First-principles data

Pd2Cd3In3 in Amm2 by PET-OMat-S (machine-learned potential) (remark: doubtful: the cell and its end members may not have kept one structure) → energy of mixing from PdIn3 and PdCd3 in the Cmcm structure -11.12 meV/atom
Cd$_{5}$InPd$_{2}$ in No. 156 by AM05 (remark: doubtful: it includes the strain energy of another functional's geometry) → energy of mixing from PdIn3 and PdCd3 in the Cmcm structure -18.51 meV/atom